First-principles data

At the r2SCAN+U level, F6PuRbV (Imma) shows a modulus of the vanadium nuclear quadrupole coupling e²Qq/h of 4.74 MHz and a highest zero-field quadrupole resonance frequency of the V nuclei of 1.01 MHz.
At the r2SCAN+rVV10 level, C14H12CoN4O2 (C2/c) shows a modulus of the oxygen nuclear quadrupole coupling e²Qq/h of 5.95 MHz and a highest zero-field quadrupole resonance frequency of the O nuclei of 1.78 MHz.
At the r²SCAN level, Hf2MgN4Zr (Imma) shows a modulus of the zirconium nuclear quadrupole coupling e²Qq/h of 2.76 MHz and a highest zero-field quadrupole resonance frequency of the Zr nuclei of 0.812 MHz.
According to r2SCAN+rVV10, K2Se2TeZr (Cmcm) has a modulus of the zirconium nuclear quadrupole coupling e²Qq/h of 24.1 MHz, a highest zero-field quadrupole resonance frequency of the Zr nuclei of 6.90 MHz, an EFG tensor eigenvalue V_zz for Te of -3.02 ×10²¹ V/m², a η of the EFG at Te of 0.61, an EFG tensor eigenvalue V_zz for Se of -0.77 ×10²¹ V/m² and a η of the EFG at Se of 0.79.